Computed values

YAG (yttrium aluminium garnet), Ca dopant on an Al site (Ca_Al), substitutional site 16a, coordination number 6 with O ligands, mean bond length at the site 1.92 Å by DFT-r2SCAN -> unpaired electron number in the q = +1 state 0.0, unpaired electron number in the q = 0 state 1, unpaired electron number in the q = -1 state 0.0